a single Rh-for-Si substitution 0.5 Å deep in the Si/Ti-terminated C54-TiSi2(131) slab (axis convention a < b < c) was studied in rev-vdW-DF2 (remark: this method missed its lab check on pure metals; metastable, as a structure with a displaced host atom lies lower), where its substitution energy (Rh taken from solid Rh, Si returned to solid Si) equals -0.09 eV and its segregation energy (from the like site 4.6 Å deep, negative if this site is favored) equals -1.07 eV.

An O atom (bonded to 2 In, 1 Ga and 1 Zn; to 3 In and 1 Ga without the defect; 2.18 Å from the defect) at an O vacancy (charge 0; the missing O was bonded to 2 Ga and 1 Zn; nearest metals Ga at 1.5 Å, Ga at 1.7 Å, Zn at 2.1 Å, Ga at 3.2 Å and In at 3.5 Å) in amorphous In-Ga-Zn-O (In:Ga:Zn = 10:1:1) was studied in HSE06 on r2SCAN geometries (remark: such values missed their lab check; a learned potential made the glass; it may ionize in a larger cell), where its quadrupole coupling C_Q of ¹⁷O equals 2.90 MHz.

Within DFT-HSE06, the titanium-vacancy pair (Ti_Si–Vac_N) in β-silicon nitride (N site with Si coordination number 3 and average bond distance 1.74 Å, supercell moment 0 μB for charge -1, 1 μB for charge -2, metastable atomic arrangement for charge -1) (remark: such values missed their lab check) is found to have a relaxation energy (charge -1, from the geometry of charge -2) of 0.61 eV, a Huang Rhys factor (charge -1, from the geometry of charge -2) of 8.0, an effective phonon energy (charge -1, along the -1/-2 configuration coordinate) of 64 meV, a relaxation energy (charge -2, from the geometry of charge -1) of 0.60 eV, a Huang Rhys factor (charge -2, from the geometry of charge -1) of 8.0 and an effective phonon energy (charge -2, along the -1/-2 configuration coordinate) of 61 meV.

Within rev-vdW-DF2, *SiClCH3 → *CH3 + *SiCl on the Si-terminated (110) facet of Mo5Si3 (remark: not checked against measurements) is found to have a reaction energy (each species adsorbed separately) of 0.30 eV.

Within DD-RSH-CAM, the titanium interstitial in cubic ordered In0.25Al0.75P (P-43m, #215) (atomically ordered alloy) (remark: a lower state may be missing; this method missed its lab check on levels) is found to have an emission width at 300 K (electron capture at charge +2) of 0.24 eV.

gaseous Ni(allyl)(hfac) (name: (allyl)(hexafluoroacetylacetonato)nickel) was studied in binary-encounter-Bethe (BEB) theory on Hartree-Fock orbitals with an ωB97M-V threshold (remark: not checked against measurements; its ionization threshold is unsure), where its total electron-impact ionization cross section at 70 eV equals 22.5 Å², its total electron-impact ionization cross section at 100 eV equals 23.9 Å², its total electron-impact ionization cross section at 200 eV equals 21.7 Å², its total electron-impact ionization cross section at 500 eV equals 14.3 Å² and its total electron-impact ionization cross section at 1000 eV equals 9.12 Å².

Within r2SCAN ΔSCF, an O atom (of a hydroxyl; neighbours Ga at 1.94 Å (which has 4 O), In at 2.20 Å (3 O), In at 2.32 Å (6 O); H at 1.019 Å; 1.02 Å from the defect) at interstitial H (charge -1; as a hydroxyl; nearest metals Ga at 2.5 Å, Ga at 2.5 Å, In at 2.6 Å, In at 2.7 Å and In at 2.8 Å) in amorphous In-Ga-Zn-O (In:Ga:Zn = 4:1:1) (remark: a learned potential made the glass; the structure isn't a minimum in HSE06; metals trap two of the electrons, and in HSE06 such forms are almost never as stable as charge +1; without the cell's charged background, about 0.2 eV higher per unit of positive charge) is found to have a core-level O 1s binding-energy shift (relative to its element's mean in the defect-free film) of 1.97 eV.

An O atom (in H2IO3Si; bonded to O and Si) of the adsorbed product of the step O-SiH2I* + O3 → O-SiHI(OOOH)* (earlier: SiH2I2 binds at O-H and loses I as HI) on (101) face of alpha-cristobalite SiO2 carrying 4.9 hydroxyls per square nanometre as single silanols (coverage 0.61 × 10¹⁴ cm⁻²) was studied in HSE06 ΔSCF on r2SCAN+rVV10 geometries (remark: not checked against measurements; the product may have lower forms), where its core-level O 1s binding-energy shift (relative to O bonded to O in gaseous O3) equals -2.69 eV.